First-principles data

Crystal & Symmetry & Case & Theory & Heat of formation [eV/atom] \\
\hline
Y3PS3 & R3c & - & r²SCAN+rVV10 & -2.23 \\
Rb2Ba2Ir2O9 & P-3m1 & - & r2SCAN meta-GGA & -1.66 \\
ordered CsI$_{0.75}$Cl$_{0.25}$ & P4/mmm & - & r²SCAN+rVV10 & -1.92 \\
Sr2FeH6 & Fm-3m & - & DFT (PBE) & -0.51 \\
Na2BaWO5 & Ama2 & - & r2SCAN meta-GGA & -2.46 \\
Cu$_4$BaKO$_4$ & I-4m2 & - & DFT (PBEsol) & -1.09 \\
Fe$_2$Sr$_3$O$_4$F$_4$ & Imm2 & - & r²SCAN+U & -2.97 \\
AuNiAs$_2$ & P-3m1 & nonmagnetic calculation & r2SCAN meta-GGA & -0.08 \\